Simulation summary

gas-phase reaction CH3CH(CH3)NCCH2 → CH3CHCH2 + CH2CNH by ωB97M-V (remark: this method missed its lab check on main-group barriers) => enthalpy barrier at 298 K for one step 278.5 kJ/mol, Eyring activation entropy at 298 K and 1 bar (single step) 19 J/(mol K)
the gas-phase reaction Al(NEt2)3 + H2O → Al(NEt2)2(OH) + HNEt2 by CCSD(T)//PBE0-D3(BJ) (remark: not checked against measurements; the saddle lies below the separated products; the reactants first form a complex; the barrier from the reactants' complex may be much higher) => ΔH^‡ at 298 K for one step, referenced to isolated reactants -56.0 kJ/mol